Computed values

compound; system; method; remark; result
Ir(CH2CHCHCH2)Cp adsorbed on Ir(211) precovered with 7.7 NH per nm²; supercell area of 1.82 nm²; rev-vdW-DF2; -; "minimum Ir(ads)-Ir(surf) bond distance 2.67 Å; shortest C–Ir bond length between adsorbate and surface 2.13 Å; d_max(Ir-C) within the adsorbate 2.32 Å; maximum C-C bond length within the adsorbate 1.48 Å"
diamond (C); C_i, net spin moment: 1 μB for charge -1, 0 μB for charge -2, metastable defect configuration for charge -2; HISS; "one charge would lose its carrier to a band; such values missed their lab check"; vertical photoluminescence energy for hole capture at charge -2 6.00 eV
GaAs; Ir_Ga, N↑ − N↓ equivalent to 2 μB at q = 0 and 3 μB at q = -1; HISS + one-dimensional multiphonon theory with HSE06 coupling; "the spin is unsure; from an extrapolated curve; other routes probably dominate; such values missed their lab check badly, and real capture can be far faster"; direct multiphonon hole capture cross-section at room temperature, charge state -1 7.2e-24 cm²
(CH3)3CNH2* → CH3C(CH2)(CH3)NH2* + H* on Ru(0001) already carrying 2.0 × 10¹⁴ CH2CHCHCH2/cm²; supercell area of 1.02 nm²; harmonic transition-state theory on r2SCAN+rVV10//rev-vdW-DF2; "the same calculation in rev-vdW-DF2 missed its lab check on clean surfaces' barriers; may be too fast, as any rise to the separated fragments isn't counted"; "log10(k1/s⁻¹), forward step, T = 200 °C 6.7; log10(k1/s⁻¹), forward step, T = 300 °C 7.7; log10(k1/s⁻¹), forward step, T = 400 °C 8.5"
rutile-structured TiO2 with Ti-site co-substitution of 2 Ga and 1 W per 16-f.u. supercell; lowest-total-energy arrangement found, relaxed lattice and positions, Fmm2, b ≥ a in ideal rutile axes; GGA-PBEsol; the same calculation in PBEsol on the r2SCAN+rVV10 structure missed its lab check; "electronic dielectric constant along a 6.80; high-frequency dielectric constant along b 6.80; cc component of the high-frequency dielectric tensor ε∞ 8.07"
Al(acac)Cl2* → AlCl2* + acac* on the Al-terminated NiAl(100) surface; acac: acetylacetonate; r2SCAN+rVV10//rev-vdW-DF2; "this method puts whole depositions too far uphill; an adsorbate has partly split"; ΔE_rxn (species adsorbed separately) 0.70 eV
amorphous In-Ga mixed oxide with a molar In-to-Ga ratio of 2:1; "O atom (neighbours In at 2.03 Å (which has 6 O), In at 2.07 Å (5 O), In at 2.15 Å (6 O); 2.72 Å from the defect) at an O vacancy holding one H (charge +1; as H on metal; the missing O was bonded to 2 In and 2 Ga; nearest metals Ga at 1.8 Å, Ga at 2.6 Å, In at 2.7 Å, Ga at 3.5 Å and Ga at 3.5 Å)"; LAK on r2SCAN geometries; "such values missed their lab check; a learned potential made the glass; includes a lasting rearrangement of the glass"; "oxygen-17 quadrupolar coupling C_Q 5.32 MHz; asymmetry parameter η of the electric field gradient tensor 0.45"
amorphous multicomponent oxide with In, Ga and Zn cations in a mole ratio of 1:4:1; "O atom (bonded to 3 Ga; 2.96 Å from the defect) at an O vacancy (charge 0; the missing O was bonded to 2 Ga and 1 Zn; nearest metals Zn at 1.3 Å, Ga at 1.5 Å, Ga at 2.9 Å, Ga at 3.2 Å and Ga at 3.3 Å)"; HSE06 on r2SCAN geometries; "such values missed their lab check; a learned potential made the glass"; oxygen-17 quadrupolar coupling C_Q 6.15 MHz